With r²SCAN, we obtain for CsLi2(OH)3 [#11] a volume of 11.3 Å³ per atom. With GGA-PBE, we obtain for IrSn4 [I41/acd] a magnetic moment of 0.00 μB per atom. With r²SCAN, we obtain for Rb2Hg2InPb [#12] a magnetic moment of 0.00 μB per atom. With r²SCAN+U, we obtain for Mn2(SO4)3 [Pbcn] a volume of 12.6 Å³ per atom.